First-principles data

When La3Rh4Ge4 (Immm) (r2SCAN-optimized geometry with lattice parameters a < b < c) is calculated with r²SCAN, the average Fermi velocity is 3.81 ×10⁵ m/s.